Simulation summary

Q: What does DFT-PBEsol give for rock-salt TlCl [Fm-3m]?
A: The C44 is 3.30 GPa and the VRH Poisson's ratio is 0.352.
In the lab, TlCl (CsCl type, Pm-3m) shows a Poisson's ratio of 0.33 (300 K, Hill average from single-crystal constants, ultrasonic pulse).

Task: estimate the EAM (force field) result for TaCuCo4 [F-43m, #216].
Answer: frequency of the lowest Γ-point optical mode (negative values denote imaginary frequencies) -45.88 cm⁻¹

Task: estimate the r2SCAN-L result for Al2Ir [Pmmm, #47].
Answer: formation energy -0.64 eV per atom

Task: estimate the DFT-PBEsol result for Mg3Zn3S5Se [P3m1, #156] (remark: without LO-TO splitting).
Answer: highest Γ-point phonon frequency 406 cm⁻¹

Q: What does r2SCAN+SOC give for Ir2Ag [I4/mmm, #139]?
A: The DOS within ~0.2 eV of E_F is 0.828 states/eV per atom and the mean magnitude of the group velocity on the Fermi surface is 3.422 10⁵ m/s.

Q: What does DFT-r2SCAN give for Pt2Pd2In [Immm]?
A: The formation energy is -0.29 eV per atom.

Q: What does WC give for LaNiO2 [P4/mmm]?
A: The average volume per atom is 12.8 Å³/atom.

Task: estimate the DFT-PBEsol result for L12 TaRh3 (uniaxial strain ∥ [110]: -2.4%).
Answer: theoretical bandgap energy 0.00 eV